Calculated properties

## initially bare Ru(10-10), then modified (added O: 17.4 per nm²), recoil ejection of O from the surface, kick along the outward normal to the O atom, which has 2 O-Ru bonds to the surface and is outermost, 0.92 nm² cell at 0 K, one trajectory after a recoil of 6.749 eV
r²SCAN molecular dynamics results
highest force resisting the escape of O from the surface: 4.48 eV/Å
O height change z − z_0 at the peak restoring force: 0.80 angstrom
emission angle with respect to the normal at the moment the oxygen escapes the surface: 53 deg
tangential kinetic energy of the oxygen atom as it breaks free of the surface: 0.36 eV
kinetic energy E_k of the slab as the oxygen atom comes free of the surface: 0.44 eV
max. displacement in the slab as the O gets clear: 0.39 angstrom